When a surface Hf atom (bonded to 7 O; 3.3 Å below the surface's top heavy atom; one of 2 alike) of amorphous HfO2 with a surface OH density of 6.7 nm⁻² is calculated with HSE06 ΔSCF on r²SCAN+rVV10 geometries (remark: its lab check passed, but had no case like this; one small patch, and a learned potential made the glass; less sure for a transition metal in a compound), the core-level Hf 4f7/2 binding-energy shift (relative to the substrate's own line) is 0.22 eV.